DFT results

bare TiN(100) surface, reaction [C5H4N]* + MoO2Cl2 → Cl* + [C5H4N]MoO2Cl* at a full inhibitor layer of pyridine (bound by pyridine → C5H4N* + ½ H2; 4.5 per nm²), 1.78 nm² of surface per supercell
functional: optB88-vdW//r2SCAN+rVV10
remark: not checked against measurements; from a constrained structure, not a true saddle; the top may be a constrained point on the way into the layer
apparent activation energy relative to the separated reactants: 1.02 eV

In-substituted wurtzite GaN (8.33% cation-site substitution), no applied stress, one SQS realization with cell contents Ga44In4N48
functional: r²SCAN
remark: not checked against measurements
open-circuit longitudinal sound velocity along the c axis: 7.86 km/s